Calculated properties

r²SCAN on HSE06 geometries predicts that aluminum on the hafnium site neighboring scandium on the hafnium site in monoclinic HfO2 (charge -1, spin 1/2, about C1 symmetry, nucleus: Hf with 7 O at 2.03 to 2.28 Å, 3.68 Å from the atom with the most spin) (remark: this charge is never the stable one; the isotropic part lacks core polarization) has a ¹⁷⁷Hf isotropic hyperfine parameter a_iso of -4.88 MHz and a dipolar ¹⁷⁷Hf hyperfine coupling constant T (A∥ = a_iso + 2T) of 0.93 MHz.